DFT results

DFT-r2SCAN gives the 12 Ga atoms in amorphous Ga-Zn oxide (Ga:Zn = 1:5) (defect-free, quenched sample 6) (remark: not checked against measurements; a learned potential made the glass) a standard deviation over atoms of the initial-state Ga 1s shift of 0.24 eV, a lowest initial-state Ga 1s binding-energy shift (relative to their mean) of -0.56 eV and a highest initial-state Ga 1s binding-energy shift (relative to their mean) of 0.46 eV.